Computed values

Calculations on the etch step (*O)SiF3 + CH3F(g) → *OCH3 + SiF4(g) (CH3F breaking the last Si-O back bond; once the site has reacted with 2 HF) on non-crystalline SiO2 bearing 4.1 fluorine atoms per nm² (surface Si with pre-reaction bonds to F of 1.56, 1.57 and 1.57 Å and to O of 1.60 Å, of which the 1.60 Å one breaks, lateral cell area 1.45 nm²) with HSE06-D3(BJ)//r2SCAN+rVV10 (remark: r2SCAN+rVV10 missed its lab check on barriers; one patch of a glass that a learned potential made; one site of one small amorphous model; the surface is metastable, as it has a lower form) yield a barrier height ΔE‡ above the adsorbed pre-reaction complex of 3.05 eV, a relative TS energy (separated reactants = 0) of 2.71 eV and a reverse barrier from the adsorbed products of 2.71 eV.